{"formula": "Ta_Mo-V_S defect pair in a free-standing 2H-MoS₂ monolayer", "xc": "HSE06", "remark": "not checked against measurements", "complex binding energy (neutral defects, energy released on pairing) [eV]": 0.23}